With r²SCAN, we obtain for monoclinic Mg$_{8}$Ir$_{2}$Zn (C2/m) a compression modulus of 64 GPa. Calculations on triclinic Ag$_{4}$In$_{5}$Ga$_{2}$ (P$\bar{1}$) with r²SCAN yield a compression modulus of 60 GPa. With r²SCAN, we obtain for monoclinic La$_{4}$Rh$_{2}$Au$_{5}$ (P2/m) a compression modulus of 66 GPa. Calculations on MnC12N4H8Se2Cl2 (P-1) with r2SCAN+rVV10 yield a compression modulus of 17 GPa. With r²SCAN, we obtain for Mg4RhAgAu2 (R-3m) a compression modulus of 95 GPa. Calculations on orthorhombic Sr$_{5}$P$_{4}$ (Cmce) with r2SCAN+rVV10 yield a compression modulus of 47 GPa. With r²SCAN, we obtain for monoclinic Ca$_{2}$Y$_{3}$S$_{6}$ (C2/m) a compression modulus of 61 GPa. Calculations on Sc2CoAu (P4/mmm) with r²SCAN yield a compression modulus of 110 GPa.